Within r2SCAN, Ta2IrAu (P4/mmm) is found to have a Re(ε) at 633 nm of -1.4 and an imaginary permittivity ε″ at 633 nm of 20.

TaNi2Ir (Cmcm) was studied in r2SCAN, where its Re(ε) at 633 nm equals 8.2 and its imaginary permittivity ε″ at 633 nm equals 34.

Within r2SCAN, the Fe-Pt compound FePt₂ (Cmcm, no. 63) is found to have a Re(ε) at 633 nm of -5.1 and an imaginary permittivity ε″ at 633 nm of 33.

the Ba-Zn-Sn compound Ba₃Zn₂Sn₇ (Cmmm, no. 65) was studied in r2SCAN, where its Re(ε) at 633 nm equals -6.6 and its imaginary permittivity ε″ at 633 nm equals 19.